When scheelite strontium tungstate (+2.4% uniaxial strain along [001]) is calculated with PBEsol, the electron effective mass is 2.87 m_0. We ran r2SCAN+D3(BJ) on monoclinic Hg3Bi2S2Cl8 (No. 12) and found that its electron effective mass is 1.43 m_0.